Computed values

SrAuGa in P-6m2 | DFT-r2SCAN | lightness (L*): 82 | CIELAB a* (+ red, − green): 5 | CIELAB b*: 3 | chroma (C*<sub>ab</sub>): 6
orthorhombic CaCuGe in Pnma | DFT-r2SCAN | lightness (L*): 75 | CIELAB a* (+ red, − green): -3 | CIELAB b*: -4 | chroma (C*<sub>ab</sub>): 6
monoclinic SbAs<sub>2</sub> in C2/m | r2SCAN+rVV10 | lightness (L*): 68 | CIELAB a* (+ red, − green): 0.00 | CIELAB b*: -3 | chroma (C*<sub>ab</sub>): 3
hexagonal TaCr<sub>2</sub>B<sub>6</sub> in P6/mmm | DFT-r2SCAN | lightness (L*): 76 | CIELAB a* (+ red, − green): 3 | CIELAB b*: 2 | chroma (C*<sub>ab</sub>): 3
orthorhombic AgGe<sub>3</sub>Te<sub>4</sub> in Imm2 | r2SCAN+rVV10 | lightness (L*): 87 | CIELAB a* (+ red, − green): 0.00 | CIELAB b*: 2 | chroma (C*<sub>ab</sub>): 2
rhombohedral Ca<sub>3</sub>Pd<sub>8</sub>Bi in R3m | DFT-r2SCAN | lightness (L*): 79 | CIELAB a* (+ red, − green): 1 | CIELAB b*: 4 | chroma (C*<sub>ab</sub>): 4
orthorhombic ThWB<sub>4</sub> in Cmmm | DFT-r2SCAN | lightness (L*): 73 | CIELAB a* (+ red, − green): 0.00 | CIELAB b*: 2 | chroma (C*<sub>ab</sub>): 2
orthorhombic LaPdAu<sub>2</sub> in Pmmn | DFT-r2SCAN | lightness (L*): 71 | CIELAB a* (+ red, − green): 2 | CIELAB b*: 3 | chroma (C*<sub>ab</sub>): 4
tetragonal CaAg<sub>4</sub>Al<sub>8</sub> in I4/mmm | DFT-r2SCAN | lightness (L*): 86 | CIELAB a* (+ red, − green): 0.00 | CIELAB b*: -3 | chroma (C*<sub>ab</sub>): 3
hexagonal CrN in P6<sub>3</sub>/mmc | DFT-r2SCAN | lightness (L*): 73 | CIELAB a* (+ red, − green): -4 | CIELAB b*: 4 | chroma (C*<sub>ab</sub>): 5
hexagonal SrPd<sub>3</sub>In<sub>2</sub> in P6<sub>3</sub>/mmc | DFT-r2SCAN | lightness (L*): 76 | CIELAB a* (+ red, − green): 3 | CIELAB b*: 4 | chroma (C*<sub>ab</sub>): 5
trigonal Nb<sub>3</sub>Co<sub>4</sub>Ga<sub>2</sub> in P-3m1 | DFT-r2SCAN | lightness (L*): 80 | CIELAB a* (+ red, − green): 0.00 | CIELAB b*: -3 | chroma (C*<sub>ab</sub>): 3
Sc5HfAu6 in Immm | DFT-r2SCAN | lightness (L*): 66 | CIELAB a* (+ red, − green): 11 | CIELAB b*: 7 | chroma (C*<sub>ab</sub>): 13
trigonal CaAlGe<sub>2</sub> in P-3m1 | DFT-r2SCAN | lightness (L*): 74 | CIELAB a* (+ red, − green): 0.00 | CIELAB b*: -3 | chroma (C*<sub>ab</sub>): 3
rhombohedral Hf<sub>6</sub>IrSn in R-3 | DFT-r2SCAN | lightness (L*): 79 | CIELAB a* (+ red, − green): -2 | CIELAB b*: 6 | chroma (C*<sub>ab</sub>): 6
tetragonal ordered Hf<sub>0.5</sub>Zr<sub>1.5</sub>Au in P4mm | DFT-r2SCAN | lightness (L*): 79 | CIELAB a* (+ red, − green): 3 | CIELAB b*: -2 | chroma (C*<sub>ab</sub>): 3